Calculated properties

Crystal  System  Functional  Remark  Ir 4f7/2 binding energy (referenced to the Fermi level, calibrated to one measured line) [eV]  EB(Ir 4f7/2) − EB(substrate Ir 4f7/2) [eV]
bare Ir(111)  surface Ir atom (bonded to 9 Ir, and to C and Ru of the adsorbate; level with the adsorbate-free surface's top heavy atom) beside reacted Ru(EtCp)2 (split into C14H17Ru (on Ir) and H (on Ir)), coverage 0.98 per nm²  PBEsol ΔSCF on r2SCAN+rVV10 geometries  its lab check passed, but had no case like this; other products may be lower  60.64  -0.17